Q: What does PBEsol give for CoPtNiAl₃ (Amm2)?
A: The electronic density of states near the Fermi level (within about 0.2 eV) is 0.537 states/eV per atom, the spin polarisation of the electronic states near the Fermi level is -14.86 % and the maximum local spin moment is 0.568 Bohr magnetons.